1. BaBiBO4 (space group P21/m): DFT (r2SCAN) average Ba vibrational frequency ωav 105 cm-1, average Bi vibrational frequency ωav 106 cm-1, average B vibrational frequency ωav 777 cm-1, average O vibrational frequency ωav 443 cm-1
2. antiperovskite Mn3PdN (space group Pm-3m): DFT (r2SCAN) average Mn vibrational frequency ωav 203 cm-1, average Pd vibrational frequency ωav 116 cm-1, average N vibrational frequency ωav 494 cm-1
3. SrCaGa2N2 (space group P4mm): DFT (r2SCAN) average Sr vibrational frequency ωav 155 cm-1, average Ca vibrational frequency ωav 186 cm-1, average Ga vibrational frequency ωav 142 cm-1, average N vibrational frequency ωav 410 cm-1
4. La3Ge6N11 (space group P4bm): DFT (r2SCAN) average La vibrational frequency ωav 125 cm-1, average Ge vibrational frequency ωav 283 cm-1, average N vibrational frequency ωav 532 cm-1
5. orthorhombic BaF2: DFT (r2SCAN) average Ba vibrational frequency ωav 107 cm-1, average F vibrational frequency ωav 212 cm-1
6. Chevrel-phase SrMo6S8: DFT (r2SCAN) average Sr vibrational frequency ωav 90 cm-1, average Mo vibrational frequency ωav 208 cm-1, average S vibrational frequency ωav 262 cm-1
7. Ti3O (space group P312): DFT (r2SCAN) average Ti vibrational frequency ωav 245 cm-1, average O vibrational frequency ωav 433 cm-1
8. CdZn4Te5 (space group P3m1): r²SCAN+rVV10 average Cd vibrational frequency ωav 103 cm-1, average Zn vibrational frequency ωav 137 cm-1, average Te vibrational frequency ωav 113 cm-1
9. Ag3CuS2 (space group I41/a): DFT (r2SCAN) average Ag vibrational frequency ωav 70 cm-1, average Cu vibrational frequency ωav 135 cm-1, average S vibrational frequency ωav 234 cm-1
10. In2SnSe (space group I-42d): r²SCAN+rVV10 average In vibrational frequency ωav 106 cm-1, average Sn vibrational frequency ωav 122 cm-1, average Se vibrational frequency ωav 129 cm-1
11. PrZr3F15 (space group R3m): DFT (r2SCAN) average Pr vibrational frequency ωav 168 cm-1, average Zr vibrational frequency ωav 244 cm-1, average F vibrational frequency ωav 286 cm-1
12. LiHF2 (space group R-3m): DFT (r2SCAN) average Li vibrational frequency ωav 351 cm-1, average H vibrational frequency ωav 1293 cm-1, average F vibrational frequency ωav 290 cm-1
13. VCoGe (space group F-43m): DFT (r2SCAN) average V vibrational frequency ωav 257 cm-1, average Co vibrational frequency ωav 256 cm-1, average Ge vibrational frequency ωav 209 cm-1
14. TlPt2Se3 (space group P-3m1): DFT (r2SCAN) average Tl vibrational frequency ωav 52 cm-1, average Pt vibrational frequency ωav 123 cm-1, average Se vibrational frequency ωav 175 cm-1
15. PdSiSeS2 (space group C2/m): r²SCAN+rVV10 average Pd vibrational frequency ωav 151 cm-1, average Si vibrational frequency ωav 372 cm-1, average Se vibrational frequency ωav 172 cm-1, average S vibrational frequency ωav 271 cm-1
16. ErRhSn (space group P-62m): DFT (r2SCAN) average Er vibrational frequency ωav 97 cm-1, average Rh vibrational frequency ωav 122 cm-1, average Sn vibrational frequency ωav 132 cm-1
17. beta1-K2UF6: r²SCAN+U average K vibrational frequency ωav 139 cm-1, average U vibrational frequency ωav 131 cm-1, average F vibrational frequency ωav 265 cm-1
18. MgFeIrO6 (space group P-31c): r²SCAN+U DOS-weighted average phonon frequency ωav 380 cm-1, Debye temperature ΘD based on the mean phonon frequency ⟨ω⟩ 729 K, widest gap in the phonon density of states 26 cm-1, phonon zero-point energy EZP 70.7 meV/atom, specific heat at constant volume at 298 K 0.454 J/(g K)
19. Zr(PO4)F (space group C2/c): DFT (r2SCAN) average Zr vibrational frequency ωav 231 cm-1, average P vibrational frequency ωav 649 cm-1, average O vibrational frequency ωav 505 cm-1, average F vibrational frequency ωav 292 cm-1
20. Ca2CdTeO6 (space group P21/c): DFT (r2SCAN) average Ca vibrational frequency ωav 213 cm-1, average Cd vibrational frequency ωav 135 cm-1, average Te vibrational frequency ωav 259 cm-1, average O vibrational frequency ωav 422 cm-1
21. Cu6TaNbSe8 (space group F-43m): DFT (r2SCAN) average Cu vibrational frequency ωav 132 cm-1, average Ta vibrational frequency ωav 160 cm-1, average Nb vibrational frequency ωav 231 cm-1, average Se vibrational frequency ωav 163 cm-1
22. Sr3GaRhO6 (space group R-3c): DFT (r2SCAN) average Sr vibrational frequency ωav 148 cm-1, average Ga vibrational frequency ωav 203 cm-1, average Rh vibrational frequency ωav 269 cm-1, average O vibrational frequency ωav 395 cm-1
23. Zn3ScAlO6 (space group R3m): DFT (r2SCAN) average Zn vibrational frequency ωav 190 cm-1, average Sc vibrational frequency ωav 278 cm-1, average Al vibrational frequency ωav 429 cm-1, average O vibrational frequency ωav 466 cm-1
24. HfTiSi2O8 (space group I-4m2): DFT (r2SCAN) average Hf vibrational frequency ωav 171 cm-1, average Ti vibrational frequency ωav 288 cm-1, average Si vibrational frequency ωav 595 cm-1, average O vibrational frequency ωav 510 cm-1